## BaIrRhCu (R3m)
PBEsol results
remark: without LO-TO splitting
highest optical phonon frequency at Γ: 225 1/cm

## wurtzite InN
HSEsol results
calculated maximum gap around the Fermi energy: 0.782 eV
calculated electronic gap between occupied and empty levels: 0.782 eV
measured: band gap 0.69 eV

## intermetallic Pd7Al3 (C2/m), (1 1 0)-oriented surface, film 11.6 angstroms in thickness
HSE06 results
electronic DOS in a window of about ±0.2 eV centered on the Fermi energy: 0.248 states/eV per atom

## intermetallic EuIrSn2 (Cmcm), (0 0 1)-oriented surface, film 15.0 angstroms in thickness
HISS results
calculated electronic band gap: 0.00 eV